First-principles data

titanium-doped β-Ga2O3 (C2/m) at a doping level of 6.3×10²⁰ cm⁻³ (1.67% of the gallium sites), neutral dopant in a periodic supercell, site coordinated by 6 O, undoped r2SCAN lattice parameters, without SOC by TASK on r2SCAN geometries (remark: not checked against measurements) => proportion of the CBM wavefunction residing on Ti 1.8 %, exchange splitting of the conduction band minimum (minority minus majority spin) 0.003 eV